Calculated properties

Compound, Symmetry, System, Functional, Remark, Result
TaTi7N4, P3m1, -, HSE12s, -, computed band gap Eg 0.00 eV
Al4B2As5Sb, P3m1, -, SevenNet-0 (machine-learned potential), -, heat of formation -0.10 eV atom⁻¹
In₂Al₂NPAs₂, Amm2, -, r2SCAN, -, ρ_calc 4.655 g/cm^3; ⟨dNN⟩ 2.237 Å; a 7.822 Å; b-axis lattice constant 7.898 Å; lattice parameter c 11.05 Å
ordered Cd₀.₂₅Hg₀.₇₅S, R3m, -, PBEsol+D3(BJ), -, V/N 24.8 Å^3/atom
MgPbSSe, R3m, at 2 GPa, HSE06, -, computed band gap Eg 0.47 eV
Mn13Co2, C2/m, -, PET-OMat-S (machine-learned potential), -, bulk modulus B 101 GPa
Be2Zn3SSe4, I-4m2, -, r2SCAN, -, V/N 19.8 Å^3/atom
PdIr₃Mn, Imm2, on the lattice of MnCo3Pd, HSE06, doubtful: it relaxed to a cell whose proportions differ from the given one's by over 8%, D(E) averaged from about 0.2 eV below to about 0.2 eV above EF 0.819 states/eV per atom